* thermal ALD of Ru on Ru(0001) from Ru(EtCp)(dmpd), then CH3CH2I, then H2, doses: 10 Pa for 2 s then 100 Pa for 10 s then 100 Pa for 10 s, with 5 s purges, dmpd: 2,4-dimethylpentadienyl: a mean-field microkinetic model on r2SCAN+rVV10//rev-vdW-DF2 (worse than guessing on published processes) (remark: this model missed its lab check; the model has no sink for the precursor's carbon, so any that stays limits growth; no growth of Ru, with solid C favoured; that may be false, as this functional puts deposition too far uphill) net number of Ru atoms deposited per unit area per cycle at 100 °C 0.00 atoms/nm², net number of Ru atoms deposited per unit area per cycle at 200 °C 0.00 atoms/nm²